| compound | symmetry | system | functional | result |
|---|---|---|---|---|
| Ru-Ni compound RuNi | P4/mmm | - | MS2 | theoretical electronic band gap 0.0 eV |
| LiPbI3 (lithium lead iodide) | Pm-3m | - | PBEsol0 | theoretical electronic band gap 2.5 eV |
| ZnSn3O4 | I4mm | -2% uniaxial strain along [001] | PBE+U+D3(BJ)-ATM | electron effective mass m* 0.33 mₑ |
| SiSn | Pmma | ε_biax = +1.5% in the (001) plane | GFN1-xTB (tight binding) | volume per atom 27 A^3/atom |
| scandium gallium nitride ScGa2N3 | Imm2 | - | DFT-PBEsol | static dielectric constant 12 |
| δ′-niobium nitride | - | initial space group P63/mmc, form 2 | DFT-r2SCAN | electronic density of states near the Fermi level (within about 0.2 eV) 0.181 states/eV per atom; Fermi-surface average of v_F 4.542 10⁵ m/s; E − E(P63/mmc, form 1) -218.9 meV atom⁻¹ |
| GaBNAs | Pmm2 | - | DFT-PBEsol | ΔH_f -0.1 eV per atom |
| indium aluminum phosphide InAl4P5 | R3m | under uniaxial strain of -3% in the [0001] direction | SevenNet-l3i5 (machine-learned potential) | elastic strain energy 8.423 meV atom⁻¹; uniaxial normal stress (compression negative) -4.068 GPa |
| indium gallium gold antimonide In2Ga3AuSb6 | P3m1 | - | PET-MAD-S 1.6 (machine-learned potential) | elastic stiffness coefficient c44 15.34 GPa; Poisson's ratio (Hill) 0.327; polycrystalline longitudinal elastic wave velocity v_l 3.456 km s⁻¹; isotropic aggregate V_S 1.752 km s⁻¹; Θ_D (elastic) 186.4 K |
| K2TaSbO6 | P4/mmm | - | DFT-PBEsol | ΔH_f -2.2 eV per atom |
| anti-Ruddlesden-Popper Ca4Sb2O | - | - | PET-OMat-S (machine-learned potential) | softest optical mode frequency at q = 0 (negative if unstable) 59.31 1/cm |
| CSi2O6 | C222 | - | GW (G0W0@PBE) | theoretical lowest direct band-gap energy E_dir 8.972 eV |